At the PET-OMat-S (machine-learned potential) level, Fe2InGa3Se8 (C2) shows a transverse speed of sound in a polycrystal of 1.984 km/s and an elastic Debye temperature of 222.3 K.